Simulation summary

trigonal AcNiReO6 [P312]; r2SCAN+U; number of 3d electrons per nickel atom in filled states 8.2; band center ε_3d − E_VBM of occupied Ni states -2.44 eV; number of 6d electrons per actinium atom in filled states 0.9; band center ε_6d − E_VBM of occupied Ac states -3.63 eV; number of 5f electrons per actinium atom in filled states 0.4; band center ε_5f − E_VBM of occupied Ac states -2.92 eV
rhombohedral ZnCr3(SO4)6 [R3]; r2SCAN+U; number of 2p electrons per oxygen atom in filled states 4.9; occupied O 2p band center relative to the Fermi level -3.52 eV
orthorhombic La5RuGe2 [Pbam]; r2SCAN meta-GGA; number of 5d electrons per lanthanum atom in filled states 2.1; occupied La 5d band center relative to the Fermi level -1.74 eV; number of 4f electrons per lanthanum atom in filled states 0.2; occupied La 4f band center relative to the Fermi level -1.46 eV; number of 4d electrons per ruthenium atom in filled states 7.4; occupied Ru 4d band center relative to the Fermi level -2.24 eV
monoclinic Ag3MnPd3O8 [C2/m]; r2SCAN meta-GGA; number of 2p electrons per oxygen atom in filled states 4.9; occupied O 2p band center relative to the Fermi level -4.77 eV
orthorhombic LaSiP3 [Pna2_1]; r2SCAN meta-GGA; number of 5d electrons per lanthanum atom in filled states 1.9; band center ε_5d − E_VBM of occupied La states -2.73 eV; number of 4f electrons per lanthanum atom in filled states 0.2; band center ε_4f − E_VBM of occupied La states -1.45 eV; number of 3p electrons per silicon atom in filled states 2.4; number of 3p electrons per phosphorus atom in filled states 3.7
tetragonal Ni2VGa [I4/mmm]; r2SCAN meta-GGA; number of 3d electrons per nickel atom in filled states 8.9; occupied Ni 3d band center relative to the Fermi level -2.30 eV; number of 3d electrons per vanadium atom in filled states 3.9; occupied V 3d band center relative to the Fermi level -2.31 eV; number of 4s electrons per gallium atom in filled states 1.2; occupied Ga 4s band center relative to the Fermi level -7.92 eV
Pd5Pt4Si4 [I4/m]; r2SCAN meta-GGA; number of 4d electrons per palladium atom in filled states 9.3; occupied Pd 4d band center relative to the Fermi level -3.49 eV; number of 5d electrons per platinum atom in filled states 9.0; occupied Pt 5d band center relative to the Fermi level -4.07 eV; number of 3p electrons per silicon atom in filled states 2.7; occupied Si 3p band center relative to the Fermi level -5.01 eV
tetragonal Y2NiGa12 [P4/nbm]; r2SCAN meta-GGA; number of 4d electrons per yttrium atom in filled states 2.1; occupied Y 4d band center relative to the Fermi level -2.79 eV; number of 3d electrons per nickel atom in filled states 8.9; occupied Ni 3d band center relative to the Fermi level -2.46 eV; number of 4s electrons per gallium atom in filled states 1.0; occupied Ga 4s band center relative to the Fermi level -6.85 eV
tetragonal Zn2GaSiAs4 [I-42m]; r2SCAN meta-GGA; number of 4s electrons per arsenic atom in filled states 1.6; occupied As 4s band center relative to the Fermi level -10.74 eV; number of 4p electrons per arsenic atom in filled states 4.0; occupied As 4p band center relative to the Fermi level -2.71 eV
orthorhombic Na2HgPb [Cmcm]; r2SCAN meta-GGA; number of 5d electrons per mercury atom in filled states 9.9; occupied Hg 5d band center relative to the Fermi level -7.38 eV; number of 6s electrons per lead atom in filled states 1.8; occupied Pb 6s band center relative to the Fermi level -8.22 eV; number of 6p electrons per lead atom in filled states 3.6; occupied Pb 6p band center relative to the Fermi level -1.36 eV
hexagonal Sc3IrAl3Si2 [P-62m]; r2SCAN meta-GGA; number of 3d electrons per scandium atom in filled states 1.9; occupied Sc 3d band center relative to the Fermi level -2.49 eV; number of 5d electrons per iridium atom in filled states 8.2; occupied Ir 5d band center relative to the Fermi level -3.47 eV; number of 3p electrons per aluminum atom in filled states 2.3; occupied Al 3p band center relative to the Fermi level -4.17 eV
Pt12Al3Sb [P4/mmm]; r2SCAN meta-GGA; number of 5d electrons per platinum atom in filled states 9.0; occupied Pt 5d band center relative to the Fermi level -3.64 eV; number of 3p electrons per aluminum atom in filled states 2.1; occupied Al 3p band center relative to the Fermi level -5.11 eV; number of 5s electrons per antimony atom in filled states 1.7; occupied Sb 5s band center relative to the Fermi level -10.27 eV